Within DD-PBE0 on HSE06 geometries, a pair made of N substituting for O and N substituting for O in hexagonal La2O3 [P-3m1] (charge -1, spin 1/2, on the O site with 6 La at a mean 2.73 Å and the O site with 4 La at a mean 2.39 Å, about Cs symmetry, nucleus: La with 6 O at 2.37 to 2.76 Å and 1 N at 2.75 Å, 2.75 Å from the atom with the most spin) (remark: this charge is never the stable one; the isotropic part lacks core polarization) is found to have an A_iso(¹³⁹La) of -20.0 MHz and a b(¹³⁹La) (A∥ = a_iso + 2b) of -2.19 MHz.